Computed values

LuCu2Li (Fm-3m) | vdW-DF-cx | bulk modulus 78 GPa
trigonal As1 Be1 Mg2 P1 (P3m1) | PET-OMAD-S (machine-learned potential) | bulk modulus 66 GPa
PbSi5 (P3m1) | LDA | bulk modulus 79 GPa
fcc La (Fm-3m) | optB86b-vdW | bulk modulus 26 GPa [experimental value: bulk modulus = 24.8 GPa (fcc)]
tetragonal Al3 Cu1 (P4/mmm) | PBEsol | bulk modulus 99 GPa
FeCoPdNi (Pmmm) | PET-OMat-S (machine-learned potential) | bulk modulus 179 GPa
tetragonal Ba2 N4 Sc1 V1 (P4mm) | PET-OMAD-S (machine-learned potential) | bulk modulus 103 GPa
face-centered cubic Rh | PBEsol | bulk modulus 297 GPa [experimental value: bulk modulus = 270.4 GPa (298 K, isothermal)]
wurtzite CdS (P63mc) | LAK | bulk modulus 58 GPa [experimental value: bulk modulus = 62.7 GPa (wurtzite)]
rock-salt ZnS (Fm-3m) | PBEsol | bulk modulus 101 GPa [experimental value: bulk modulus = 85 GPa (high-pressure phase, powder, isothermal, extrapolated to zero pressure, derivative assumed 4, static compression)]
trigonal S1 Se1 Zr1 (P3m1) | PBE+D3(BJ) | bulk modulus 38 GPa
trigonal Al2 Ga3 In1 N6 (P3m1) | PET-MAD-S 1.6 (machine-learned potential) | bulk modulus 182 GPa
rhombohedral F4 Li1 Tl1 (R-3m) | PBE | bulk modulus 58 GPa
hexagonal Ga1 N1 (P-6m2) | LDA (remark: doubtful: it relaxed to a cell whose proportions differ from the given one's by over 8%) | bulk modulus 118 GPa [experimental value: Ga1 N1 (hexagonal, P63mc): bulk modulus = 188 GPa]
Pb2ZrTiO6 (Pmm2) | MACE-MPA-0 (machine-learned potential) | bulk modulus 64 GPa [experimental value: PbZr0.5Ti0.5O3 (alloy): bulk modulus = 76 GPa (ceramic, sample possibly porous)]
tetragonal Cd1 Cu1 O2 (P4/mmm) | PBE | bulk modulus 136 GPa
tetragonal Ag1 Al1 Pt1 Ru2 (I4mm) | SevenNet-l3i5 (machine-learned potential) | bulk modulus 167 GPa
trigonal As4 V3 W1 (P-3m1) | PET-MAD-S 1.6 (machine-learned potential) | bulk modulus 161 GPa
cubic Cd1 In4 O8 Zn1 (F-43m) | PBEsol | bulk modulus 144 GPa
tetragonal Cu1 K1 Mn1 S2 (I-4m2) | PBEsol | bulk modulus 39 GPa
trigonal C1 Ge1 Pb1 Si1 (P3m1) | LDA | bulk modulus 69 GPa
monoclinic N2 Sc1 Y1 (C2/m) | PET-OMAD-S (machine-learned potential) | bulk modulus 171 GPa
Cd2SeTe (R3m) | PBEsol | bulk modulus 46 GPa
fcc Ti | PBE | bulk modulus 107 GPa [experimental value: Ti (P63/mmc): bulk modulus = 110 GPa (polycrystal, 99.0% Ti, annealed bar)]